Compound, Symmetry, System, Functional, Result
Ge3Si, "P3m1, no. 156", "biaxial ε∥ = -1.5%, (0001) plane", DFT-PBEsol, bulk modulus B0 84 GPa
BaGaSiH, "P3m1, no. 156", -, GW (G0W0 from LDA), calculated minimum direct band gap 1.250 eV